formula; case; theory; remark; ¹⁷O C_Q [MHz]
amorphous InGaZnO4 with a low mass density of 5.24 g cm⁻³; "O atom (bonded to 1 Ga and 3 Zn; 2.78 Å from the defect) at an O vacancy (charge 0; the missing O was bonded to 1 Ga and 2 Zn; nearest metals Ga at 1.6 Å, Zn at 1.7 Å, Zn at 2.1 Å, Zn at 2.9 Å and Ga at 3.0 Å)"; LAK on r²SCAN geometries; "such values missed their lab check; a learned potential made the glass; includes a lasting rearrangement of the glass"; 3.21